Computed values

When monoclinic Fe3Au8 in #12 (keeping the Fe3Pd8 lattice) is calculated with PBEsol, the density of states within about 0.4 eV of the Fermi energy is 0.786 states/eV per atom, the spin polarisation in the vicinity of the Fermi level is -65.01 %, the GH is 62.64 GPa, the modulus of elasticity (Hill average) is 176.1 GPa, the maximum site-projected spin moment is 2.894 Bohr magnetons and the νH is 0.406.
When Cu2SnTe3 in Cmc21 is calculated with r²SCAN, the density of states within about 0.4 eV of the Fermi energy is 0.246 states/eV per atom.